Task: estimate the revPBE result for Ga₃PAs₂ (Cm).
Answer: ΔHf -0.37 eV per atom

Q: What does rev-vdW-DF2 give for GaAl2N2As (I-4m2)?
A: The ΔHf is -0.61 eV per atom.